First-principles data

- ZnAl2O4 spinel (Fd-3m), +1% uniaxial strain along [110]: r2SCAN meta-GGA m_e* 0.37 m_e
- Sn2ZrS4Se2 (C2/m): SG4 (remark: doubtful: it includes the strain energy of another functional's geometry) formation energy -0.69 eV per atom